DFT results

crystal & symmetry & method & lattice constant a [Å] & lattice constant c [Å] \\
\hline
InGaAlAs$_3$ & P3m1 & r2SCAN & 4.110 & 10.11 \\